First-principles data

formula & symmetry & system & functional & remark & result & experiment \\
\hline
TiTa3 & Immm & - & r2SCAN meta-GGA & - & calculated band gap E_g 0.00 eV & - \\
Pnma GdScO3 (100) covered by Pnma SrRuO3 (100) & - & - & r²SCAN+rVV10 & - & shortest distance across the interface 1.96 angstrom; dipole potential step across the interface 0.450 eV & - \\
alpha-quartz SiO2 & P3221 & - & r2SCAN meta-GGA & - & density 2.63 g/cc; energy above the convex hull of competing phases -390 meV per atom; cohesive energy 6.47 eV per atom & density = 2.65 g/cm³ (β-quartz (low-temperature form, trigonal), 293 K), cohesive energy = 1851 kJ/mol (quartz, 0 K) \\
Fm-3m HgF2 (111) covered by P4/mmm TiAl (001) & - & - & r²SCAN+rVV10 & this method failed a lab check: work of separation & interfacial work of separation 5.26 J m⁻² & - \\
Fm-3m Li2S (111) covered by Fd-3m Ge (111) & - & - & r²SCAN+rVV10 & - & interfacial work of separation 0.531 J m⁻²; shortest distance across the interface 2.99 angstrom; dipole potential step across the interface 1.02 eV & - \\
MgPSe3 homobilayer & - & - & r²SCAN+rVV10 & this method failed a lab check: work of separation & work of adhesion 0.235 J m⁻² & - \\
W3ReC4 & P-6m2 & - & r2SCAN meta-GGA & - & cell volume per atom 10.3 Å^3/atom & - \\
Pnma PbBi2S4 (001) covered by Pm-3m KZnF3 (100) & - & - & r²SCAN+rVV10 & - & interfacial work of separation 0.547 J m⁻²; shortest distance across the interface 2.35 angstrom; dipole potential step across the interface -0.210 eV & - \\
R-3m MgCN2 (01-12)/P63mc GaN (10-10) & - & - & r²SCAN+rVV10 with HSE06 band edges & - & valence-band edge of the film above that of the substrate -0.608 eV; conduction-band edge of the film above that of the substrate 1.22 eV & - \\
F-43m GaN (111)A covered by P63/mmc Ti3AlC2 (0001) & - & - & r²SCAN+rVV10 & this method failed a lab check: work of separation & interfacial work of separation 4.75 J m⁻² & - \\
Ta2Cr3Ge & P63/mmc & partner: sapphire(0001) & r²SCAN+rVV10 & - & work of adhesion to a (0001) sapphire substrate from r2SCAN with rVV10 dispersion 3.85 J m⁻²; wetting ratio on sapphire(0001) (r2SCAN+rVV10) 0.54 & - \\
indium orthovanadate-I & - & - & r2SCAN meta-GGA & - & enthalpy of formation -2.26 eV per atom & - \\
P4/mmm BaNb7O9 (001) covered by P-3m1 Sc2C (0001) & - & - & r²SCAN+rVV10 & - & interfacial work of separation 2.34 J m⁻²; shortest distance across the interface 2.15 angstrom; ΔΦ (film relative to the substrate) 1.14 eV & - \\
CsSc4Zr8N15 & No. 12 & - & r2SCAN meta-GGA & - & density 4.87 g/cc; energy above the convex hull of competing phases 19 meV per atom; cohesive energy 6.61 eV per atom & - \\
R-3m LaCuO2 (01-12) covered by P-3m1 MgBr2 (0001) & - & - & r²SCAN+rVV10 & - & interfacial work of separation 0.256 J m⁻²; shortest distance across the interface 3.12 angstrom; dipole potential step across the interface -0.132 eV & - \\
I4/mmm Na3PaF8(110) on I-42d CuGaSe2(110) & - & - & r²SCAN+rVV10 & - & interfacial work of separation 0.390 J m⁻²; shortest distance across the interface 1.97 angstrom; dipole potential step across the interface -1.49 eV & - \\